Calculated properties

At the r²SCAN+rVV10 on rev-vdW-DF2 geometries level, an ordered monolayer of the phosphonic acid C18H39O3P (R-PO(OH)2 → RPO3H* + H*, R = octadecyl, H* on a surface anion) on alpha-phase Al2O3 with a clean exposed (0001) plane (3.41 molecules/nm², 2 per cell) (remark: not checked against measurements; protons moved, so the layer isn't quite the equation's product; includes a rearrangement of the surface) shows a reaction energy per molecule (from the uncoated surface and the gas, negative if favourable) of -5.17 eV.

At the r²SCAN+rVV10 on rev-vdW-DF2 geometries level, an ordered monolayer of the carboxylic acid C13H23F3O2 (R-COOH → RCOO* + ½ H2, R = 12,12,12-trifluorododecyl) on bare Mo(110) surface (4.09 molecules/nm², 2 per cell) (remark: not checked against measurements; a carboxylate has bent over, and binds through its carbon too) shows a reaction energy per molecule (from the uncoated surface and the gas, negative if favourable) of -3.48 eV.